Simulation summary

non-crystalline In-Ga oxide of metal composition In:Ga = 1:2, O atom (neighbours Ga at 1.86 Å (which has 4 O), Ga at 1.91 Å (4 O), In at 2.16 Å (5 O)), defect-free, melt-quenched sample 1, broadened by 1 eV, energy scale aligned to the experimental peak of ZnO by r²SCAN with half a core hole (remark: such values missed their lab check; a learned potential made the glass) => photon energy at which the O K-edge absorption cross section first reaches 0.25 Mb 532.46 eV, E_centroid (O K-edge XAS, 528–548 eV) 538.78 eV, 1st peak energy in O K-XANES (of 3 peaks) 534.2 eV, hν at the 2nd of 3 O K-edge absorption maxima 536.8 eV, energy of the 3rd of 3 absorption maxima at the oxygen K edge 539.5 eV
loss of one H atom from adsorbed H2O to the Rh(211) surface, leaving OH* and H*, at a CH2CHCH2 precoverage of 2.8 per nm², A = 1.07 nm² by RPBE//rev-vdW-DF2 (remark: any barrier to entering the layer is left out) => transition-state energy relative to the gas-phase reactant 0.88 eV
NW (space group Pm-3m), Cl trapped at a vacancy of W by r2SCAN meta-GGA (remark: not checked against measurements; the lowest interstitial has a host atom off its site, which may take a high barrier to reach; in the undisturbed crystal it would dissolve less, bind to vacancies much more strongly and perhaps move faster) => log10 of the vacancy concentration per host atom required to trap 50% of the Cl at 100 °C -54.9, log10 of the vacancy concentration per host atom required to trap 50% of the Cl at 400 °C -30.5, log10 of the vacancy concentration per host atom required to trap 50% of the Cl at 800 °C -19.3
a-HfO2 on a-Al2O3, O atom (bonded to 2 Al at 1.75 to 1.76 Å and 1 Hf at 2.11 Å; 2.4 Å from the defect's centre; 0.9 Å into the amorphous Al2O3 from the interface) at interstitial H (charge -1; 0.1 Å into the amorphous HfO2 from the interface) in a stack by r²SCAN ΔSCF on HSE06 geometries (remark: atoms' shifts narrowly missed their lab check; one small model of the interface; includes a wider rearrangement of the stack) => change in the same atom's O 1s binding energy on introducing the defect -0.54 eV
Co (space group Fm-3m), Cu-O pair (Cu on Co's site and interstitial O), 108-atom host supercell by PBEsol on rescaled r²SCAN geometries (remark: not checked against measurements) => maximum binding energy among the configurations examined (attraction positive) 0.066 eV
α-cristobalite SiO2(101) surface with 4.9 single silanol groups per nm², band of the O-H stretch of weakly hydrogen-bonded OH bonded to Si (the highest in wavenumber of 3 such; one mode per cell) at the reacting site after the step Hf-O-H* + HfCl4 → Hf-O-HfCl3* + HCl (earlier: HfCl4 binds at O-H and loses Cl as HCl, then H2O replaces the grafted group's Cl with OH, releasing HCl (three times)), simulation cell of 1.6 nm² by DFT (PBEsol) (remark: not checked against measurements; the product may have lower forms) => integrated IR absorption intensity per cell, polarised along the surface normal 6.2 km/mol
aqueous-phase scission of the tantalum–oxygen bond in TaO(OH)2-OTaO(OH)2 (a molecular model for Ta2O5) by HF, 4 additional explicit waters, etchant concentration 1 mol/L, via initial coordination of the entering group to the metal by LC-ωPBE-D3(BJ)/SMD//B3LYP-D4 (remark: this method missed its lab check; the change with temperature is unreliable; the vibrations don't confirm a saddle; the metal has fewer neighbors than in many solids, so may react far more easily than its film; the metal may hold too few waters; ωB97M-V's barriers on metals are below measured ones; forms with a further bridge, which can be much lower, were left out) => log10 of the per-bond transition state theory rate in s⁻¹ at 80 °C in 1 M etchant 2.8
reaction of Ir(CH2CHCH2)* with O* forming Ir* and CH2CH(CH2)O* on Ir(100) by r²SCAN+rVV10//rev-vdW-DF2 (remark: the same calculation in rev-vdW-DF2 missed its lab check; the saddle is only one stage's, and another may be higher; DFT didn't follow the whole path; an earlier saddle may be higher) => activation energy relative to the separately adsorbed reactants 1.33 eV
OH-terminated amorphous InGaZnO4 (6.9 OH nm⁻²), band of the bend of OH bonded to Ga and In (mixed with the W-F stretch of F bonded to W; the 4th highest in wavenumber of 4 such; one mode per cell) at the reacting site after the step O-H* + O-WF5* → (O)2WF4* + HF (earlier: WF6 binds at O-H and loses F as HF), simulation cell of 1.2 nm² by rev-vdW-DF2 (remark: such values missed their lab check in r2SCAN+rVV10; one small patch, and a learned potential made the glass; the product may have lower forms) => harm. freq. 578 1/cm
non-crystalline In-Zn oxide of metal composition In:Zn = 2:1, O atom (bonded to 4 In; 2.40 Å from the defect) at interstitial H (charge +1; as a hydroxyl; nearest metals Zn at 2.3 Å, In at 2.6 Å, In at 2.7 Å, In at 2.8 Å and In at 3.0 Å) by r2SCAN meta-GGA (remark: not checked against measurements; a learned potential made the glass; without the cell's charged background, about 0.2 eV higher per unit of positive charge; with the core hole its sign may differ) => ΔE_B(O 1s, initial state) with respect to the pristine-film O average -0.13 eV, O 1s binding energy shift without final-state effects, relative to the same atom in the absence of the defect 0.09 eV
amorphous Al2O3 surface at a coverage of 7.2 OH per nm², Hf atom (bonded to 4 O, and to 3 O of the surface) of intact adsorbed Hf(OEt)4, areal coverage of 0.45 per square nanometer by PBEsol ΔSCF on r²SCAN+rVV10 geometries (remark: its lab check passed, but had no case like this; one small patch, and a learned potential made the glass; the surface is metastable, as it has a lower form; its calibration, in a metal, may not carry over; a bond of the surface opens; less sure for a transition metal in a compound) => E_B(Hf 4f7/2) (adsorbate-free surface E_vac = 0, calibrated to one experimental line) 20.60 eV
monoclinic HfO2, F_O-Ti_Hf, charge -1, spin 1, on the O site with 3 Hf at a mean 2.08 Å, about C1 symmetry, nucleus: Ti with 6 O at 2.13 to 2.34 Å and 1 F at 2.22 Å, part of the defect and with the most spin by HSE06 hybrid DFT => spin-up minus spin-down electron count in the atom's Voronoi cell 1.652 electrons, s-projected spin magnetization within the atom's PAW sphere 0.007 electrons, l = 1 component of the spin population in the atom's PAW sphere 0.011 electrons, d-projected spin magnetization within the atom's PAW sphere 1.554 electrons
NiSi2 (space group Fm-3m), randomly placed Al atoms on Si sites, c = 5.8/100 per lattice site, or 9% relative to Si sites only by DFT (PBEsol) => density 4.85 g cm⁻³, ΔV/V_0 vs. the defect-free crystal with equal site count (uncertainty ≥ 0.5 percentage points) 0.1 %
wurtzite GaN, Au_Ga, charge -1, spin 1/2, about C3v symmetry, nucleus: Au with 4 N at 2.15 to 2.22 Å, part of the defect and with the most spin by HSE06 hybrid DFT (remark: transition-metal guests' couplings missed their lab check; the orbital term is left out, and may be large) => isotropic hyperfine parameter a for ¹⁹⁷Au -116 MHz, ¹⁹⁷Au anisotropic hyperfine coupling b (A_∥ = a + 2b) 26.6 MHz
the transition state of the gas-phase ligand exchange Ru(CH2CHCH2)2(cod) + Al(CH3)3 → Ru(CH2CHCH2)(CH3)(cod) + Al(CH2CHCH2)(CH3)2, singlet path, step 1 of 2; cod: 1,5-cyclooctadiene by ωB97X-D3(BJ) => aluminum–carbon distance for the bond that the reaction forms 2.31 angstrom, Al-C MBO (bond formed on reaction) 0.80
hexagonal La2O3, N_O-Zr_La, -2 charge state, 6-fold coordinated O site, Cs symmetry by RPBE at r²SCAN's lattice => bond length r(N–Zr) in the defect centre 2.089 angstrom
Al vacancy in the interfacial region of pseudomorphic Al0.5Ga0.5N on GaN(0001), 1.0 Å into the Al0.5Ga0.5N from interface 2, the N face, (000-1), of GaN against Al0.5Ga0.5N, at a site bonded to 4 N, Fermi level at the VBM of GaN, against fcc Al by r2SCAN meta-GGA (remark: one site in one model; not checked against measurements) => defect formation energy E_f for q = 0 9.38 eV, defect formation energy E_f for q = -1 10.22 eV, defect formation energy E_f for q = -2 11.50 eV, defect formation energy E_f for q = -3 13.10 eV
GaAlAs2 (P-4m2) with C on 3.12% of the As sites (6.8×10²⁰ cm⁻³), ordered alloy, periodic array of neutral dopants, at the undoped r2SCAN lattice, site symmetry mm2 by r2SCAN meta-GGA (remark: not checked against measurements) => ⟨d_NN⟩ around C 2.039 angstrom, smallest first-neighbour distance around carbon 2.019 angstrom, maximum nearest-neighbour distance of C 2.059 angstrom, C off-centering distance 0.03 angstrom, ⟨d_NN⟩ of the replaced atom in the pure host 2.457 angstrom
gaseous CH2F2, name: difluoromethane by binary-encounter-Bethe (BEB) theory on G0W0 levels//ωB97X-D3(BJ) (remark: not checked against measurements) => total electron-impact ionization cross section at 15 eV 0.0584 Å², total electron-impact ionization cross section at 20 eV 0.637 Å², total electron-impact ionization cross section at 30 eV 2.13 Å², total electron-impact ionization cross section at 50 eV 3.79 Å², total electron-impact ionization cross section at 70 eV 4.47 Å², total electron-impact ionization cross section at 100 eV 4.77 Å²
single-layer Al2Te3 with an α-In2Se3-type structure, relaxation started from the polar configuration with the tetrahedral metal site below the octahedral one by HSE06 on r²SCAN+rVV10 geometries (remark: not checked against measurements) => valence band maximum at 0.26 of the way from Γ to M relative to the upper vacuum level -6.036 eV, conduction band minimum at M relative to the top vacuum level -4.567 eV
wurtzite BeO (space group P63mc), C_Be, q = -2, C displaced from the lattice site on relaxation, similar to a vacancy–interstitial complex by DFT (PBEsol) => minimum principal value of the onsite force-constant tensor Φ_ii of the carbon atom 8.4 eV/Å², C self-force constant in the principal direction of intermediate stiffness 29.2 eV/Å², on-site force constant of C along the stiffest direction 67.1 eV/Å²
aqueous Si–N bond cleavage in Si(NHSiH3)2(NH2)-NH2 (Si3N4 cluster model) by H2O with the assistance of NH3, 3 added explicit waters, c(etchant) = 1 mol/L, along the associative path by r²SCAN-D4/SMD//B3LYP-D4 (remark: this method missed its lab check; the change with temperature is unreliable; ωB97M-V's Si-N barriers are far below those from measured etch rates) => log10 of the per-bond transition state theory rate in s⁻¹ at 80 °C in 1 M etchant 2.9
interstitial H near the interface of Al2O3 on cation-terminated In0.5Ga0.5As(001), 7.3 Å into the In0.5Ga0.5As from interface 1, the upper cation-terminated (001) face of In0.5Ga0.5As against Al2O3, bonded to 1 As at charge +1, bonded to 1 Ga at charge -1 by HSE06 hybrid DFT (remark: one site in one model; one charge is only metastable; this method missed its lab check) => E_t − E_v (+1/-1), a-Al2O3 3.16 eV, E_c − E(+1/-1), amorphous Al2O3 2.28 eV
Pd2Si (space group P-62m), Fe2P prototype, fully relaxed shear in the (01-10)[0001] slip system by DFT (PBEsol) (remark: the same calculation in r2SCAN missed its lab check; in r2SCAN an instability sets in before the peak) => ideal shear strength (ISS) taken as the first peak in true stress 13.5 GPa